## Cl diffusion along the Σ3 (110) twist grain boundary in bcc Mo
GGA-PBEsol results
remark: the same calculation in r2SCAN missed its lab check
Q ∥ [1-12] (incl. any defect formation): 2.67 eV
Q ∥ [1-1-1] (incl. any defect formation): 2.72 eV
change in diffusion activation energy from bulk to boundary (direction of lowest activation energy): -0.50 eV
lowest grain-boundary diffusion activation energy relative to bulk, including the segregation energy: -1.00 eV

## Zr diffusion along the [1-100] symmetric tilt boundary with a (11-21) boundary plane in hcp Ru
GGA-PBEsol results
remark: the same calculation in r2SCAN missed its lab check
Q ∥ [1-100] (incl. any defect formation): 3.41 eV
Q ∥ [11-2-6] (incl. any defect formation): 3.41 eV
change in diffusion activation energy from bulk to boundary (direction of lowest activation energy): -1.61 eV
lowest grain-boundary diffusion activation energy relative to bulk, including the segregation energy: -2.17 eV

## silicon diffusing along a symmetric Σ3 (112)[1-10] tilt boundary in FCC rhodium
r²SCAN results
remark: this method missed its lab check
Q ∥ [1-10] (incl. any defect formation): 1.78 eV
Q ∥ [11-1] (incl. any defect formation): 2.21 eV
change in diffusion activation energy from bulk to boundary (direction of lowest activation energy): -1.08 eV
lowest grain-boundary diffusion activation energy relative to bulk, including the segregation energy: -1.49 eV